First-principles data

When the aqueous cleavage of the Si-N bond of SiF3-N(SiH3)2 (a cluster model of silicon nitride) by acid hydrolysis with H3O⁺ (3 further explicit waters, etchant at 1 mol/L, an alternative to the lowest path found, associative path) is calculated with ωB97M-V/SMD//B3LYP-D4 (remark: this method missed its lab check; ωB97M-V's Si-N barriers are far below those from measured etch rates), the overall free-energy barrier ΔG‡ (25 °C, largest climb from the reactants or any earlier minimum) is 72.3 kJ/mol.
When the aqueous cleavage of the Si-O bond of Si(OH)3-OSO2OH (a cluster model of SiO2 in sulfuric acid) by OH⁻ (3 additional explicit water molecules, 1 M etchant, associative pathway, not the lowest path found) is calculated with ωB97M-V/C-PCM//B3LYP-D4 (remark: this method missed its lab check), the overall free-energy barrier ΔG‡ (25 °C, largest climb from the reactants or any earlier minimum) is 59.7 kJ/mol.
We ran PBE0-D3(BJ)/SMD//B3LYP-D4 on Ge–H oxidation in Ge(GeH3)2(SiH3)–H (SiGe cluster model) by H2O2(aq) (one-step oxidation pathway at c_etchant = 1 M, model with 3 additional explicit H₂O) (remark: this method missed its lab check; B3LYP-D4 and ωB97M-V disagree, so the saddle may be misplaced; ωB97M-V's barriers for Ge and SiGe are far above those from measured etch rates) and found that its overall free-energy barrier ΔG‡ (25 °C, largest climb from the reactants or any earlier minimum) is 120.6 kJ/mol and its log10 k (Eyring, per bond, k in s⁻¹, 25 °C, 1 M etchant) is -8.3.
We ran PBE0-D3(BJ)/SMD//B3LYP-D4 on the aqueous cleavage of the Si-N bond of Si(NH2)3-NHCH3 (a cluster model of SiCN) by water (helped by H3PO4) (3 further explicit waters, etchant at 1 mol/L, a second alternative to the lowest path found, associative path) (remark: this method missed its lab check; ωB97M-V's Si-N barriers are far below those from measured etch rates) and found that its overall free-energy barrier ΔG‡ (25 °C, largest climb from the reactants or any earlier minimum) is 48.4 kJ/mol.
When the aqueous cleavage of the Si-O bond of SiF2-O in the ring SiF2O(SiH2O)2 (a cluster model of strained SiO2) by HF with H3O⁺ (extra explicit H2O: 3, etchant: 1 mol/L, preassociated, mechanism: associative) is calculated with ωB97M-V/C-PCM//B3LYP-D4 (remark: this method missed its lab check), the overall free-energy barrier ΔG‡ (25 °C, largest climb from the reactants or any earlier minimum) is 84.2 kJ/mol and the log10 k (Eyring, per bond, k in s⁻¹, 25 °C, 1 M preassociated etchant) is -2.0.
We ran ωB97M-V/C-PCM//B3LYP-D4 on the oxidation of the Ge–Ge bond in the germanium cluster model GeH(GeH3)(OH)–GeH3 by HO2⁻ in aqueous solution (3 additional explicit waters, etchant concentration 1 mol L⁻¹, via a stepwise oxidation mechanism, not the lowest route located) (remark: this method missed its lab check; rough, as a constrained structure stands in for a saddle; ωB97M-V's barriers for Ge and SiGe are far above those from measured etch rates) and found that its overall free-energy barrier ΔG‡ (25 °C, largest climb from the reactants or any earlier minimum) is 75.1 kJ/mol.
When the aqueous oxidation of the Ge-Ge bond of GeH2(GeH3)-GeH3 (a cluster model of germanium) by H2O2 with H3O⁺ (1 mol dm⁻³ preassociated etchant, 3 further water molecules treated explicitly, oxidation in one elementary step) is calculated with ωB97M-V/SMD//B3LYP-D4 (remark: this method missed its lab check; probably too high, as this functional overestimates saddles with a long O-O bond; ωB97M-V's barriers for Ge and SiGe are far above those from measured etch rates), the overall free-energy barrier ΔG‡ (25 °C, largest climb from the reactants or any earlier minimum) is 148.3 kJ/mol and the log10 k (Eyring, per bond, k in s⁻¹, 25 °C, 1 M preassociated etchant) is -13.2.
When the Si–Si bond-breaking reaction between HF2⁻ and Si(SiH3)(SnH3)(OH)-SiH3, a cluster model for SiGeSn, in water (plus 3 explicit H2O, etchant conc. 1 M, proceeding associatively) is calculated with LC-ωPBE-D3(BJ)/SMD//B3LYP-D4 (remark: this method missed its lab check; B3LYP-D4 and ωB97M-V disagree, so the saddle may be misplaced), the overall free-energy barrier ΔG‡ (25 °C, largest climb from the reactants or any earlier minimum) is 105.5 kJ/mol and the log10 k (Eyring, per bond, k in s⁻¹, 25 °C, 1 M etchant) is -5.7.